Calculated properties

| Crystal | Case | Functional | Remark | Result |
|---|---|---|---|---|
| product complex of the gas-phase protolysis Rh(MeCp)(chd) + HI → Rh(chd)I + MeCpH | singlet; MeCpH: 1-methylcyclopentadiene, chd: 1,3-cyclohexadiene | ωB97X-D3(BJ) | - | entropy at 298 K and 1 bar relative to the separated reactants -164.1 J/(mol K); total Hirshfeld charge on the first reactant's atoms 0.27 e |
| product complex of the gas-phase abstraction Co(tmeda)Cl2 + OH → Co(CH3N(CH3)CH2CHN(CH3)CH3)Cl2 + H2O | triplet; tmeda: tetramethylethylenediamine | ωB97X-D3(BJ) | spin-contaminated | entropy at 298 K and 1 bar relative to the separated reactants -117.5 J/(mol K); Co-O distance (additional bond between the two reactants) 2.22 Å; Co-O Mayer bond order (additional bond between the two reactants) 0.29; total Hirshfeld charge on the first reactant's atoms 0.06 e; net spin population on the first reactant's atoms 1.96 |
| pre-reaction complex of the gas-phase ligand exchange WH(O)2Cl + AlH3 → WH2(O)2 + AlH2Cl | singlet | ωB97X-D3(BJ) | - | entropy at 298 K and 1 bar relative to the separated reactants -152.7 J/(mol K); W-Al distance (additional bond between the two reactants) 2.83 Å; W-Al Mayer bond order (additional bond between the two reactants) 0.22; O-Al distance (additional bond between the two reactants) 1.90 Å; O-Al Mayer bond order (additional bond between the two reactants) 0.60; total Hirshfeld charge on the first reactant's atoms 0.05 e |
| HfI4···GeH3 pre-reaction complex for gas-phase abstraction leading to HfI3 + GeH3I | doublet | ωB97X-D3(BJ) | - | entropy at 298 K and 1 bar relative to the separated reactants -145.8 J/(mol K); Hf-Ge distance (additional bond between the two reactants) 3.01 Å; Hf-Ge Mayer bond order (additional bond between the two reactants) 0.37; total Hirshfeld charge on the first reactant's atoms -0.02 e; net spin population on the first reactant's atoms 0.45 |
| the reactant complex of the gas-phase oxidative addition NiCl2 + H2S → NiH(SH)Cl2 | triplet | ωB97X-D3(BJ) | - | entropy at 298 K and 1 bar relative to the separated reactants -114.5 J/(mol K); total Hirshfeld charge on the first reactant's atoms -0.30 e; net spin population on the first reactant's atoms 1.90 |